Simulation summary

| compound | space group | theory | ΔE_mix vs. F-43m ZnSe and F-43m ZnS [meV/atom] |
|---|---|---|---|
| orthorhombic Zn3SeS2 | Imm2 | Stillinger-Weber (force field) | 9.646 |
| tetragonal ordered ZnSe0.5S0.5 | P-4m2 | PET-OMAD-S+D3(BJ) (machine-learned potential) | 8.193 |